First-principles data

Calculations on K2TiH6 (P-62m) with DD-r2SCANH yield a theoretical lowest direct band-gap energy E_dir of 5.302 eV.